Calculated properties

Formula & Case & Theory & Remark & ²H C_Q [MHz] & Asymmetry parameter η of the electric field gradient tensor \\
\hline
amorphous InGaO_x (In/Ga = 2/1) & H atom (neighbours In at 1.79 Å (which has 5 O), In at 1.80 Å (5 O); nearest O at 2.39 and 2.53 Å) at interstitial H (charge -1; as H on metal; nearest metals In at 1.8 Å, In at 1.8 Å, Ga at 3.0 Å, Ga at 3.1 Å and In at 3.3 Å) & LAK on r2SCAN geometries & such values missed their lab check, which had only other elements; a learned potential made the glass; usually not the lowest form at this charge & 0.091 & 0.14 \\
amorphous Ga-Zn oxide (Ga:Zn = 1:1) & H atom (neighbours Ga at 1.66 Å (which has 4 O), Zn at 1.84 Å (4 O); nearest O at 2.47 and 2.49 Å) at an O vacancy holding one H (charge -1; as H on metal; the missing O was bonded to 2 Ga and 1 Zn; nearest metals Zn at 1.7 Å, Ga at 1.9 Å, Zn at 2.5 Å, Zn at 3.0 Å and Ga at 3.1 Å) & LAK on r2SCAN geometries & such values missed their lab check, which had only other elements; a learned potential made the glass; metals trap two of the electrons; includes a lasting rearrangement of the glass & 0.046 & 0.82 \\
amorphous mixed oxide of indium, gallium and zinc in the atomic proportions 3:1:1 & H atom (of a hydroxyl; nearest O at 0.991 and 1.72 Å; its O has In at 2.10 Å (which has 6 O), In at 2.11 Å (5 O), In at 2.25 Å (6 O)) at interstitial H (charge +1; as a hydroxyl; nearest metals In at 2.3 Å, In at 2.6 Å, In at 2.7 Å, In at 2.9 Å and In at 3.3 Å) & LAK on r2SCAN geometries & such values missed their lab check, which had only other elements; a learned potential made the glass; includes a lasting rearrangement of the glass & 0.214 & 0.08 \\
amorphous InZnO_x (In/Zn = 1/2) & H atom (of a hydroxyl; nearest O at 1.028 and 1.52 Å; its O has Zn at 1.95 Å (which has 4 O), Zn at 1.97 Å (4 O), Zn at 2.03 Å (4 O)) at interstitial H (charge +1; as a hydroxyl; nearest metals Zn at 2.3 Å, Zn at 2.4 Å, Zn at 2.6 Å, Zn at 2.6 Å and Zn at 2.6 Å) & HSE06 on r2SCAN geometries & such values missed their lab check, which had only other elements; a learned potential made the glass & 0.135 & 0.07 \\